Computed values

Calculations on KLaHf2O6 (Amm2) with MACE-MPA-0 (machine-learned potential) (remark: without LO-TO splitting) yield a highest Γ-point phonon frequency of 763 cm⁻¹.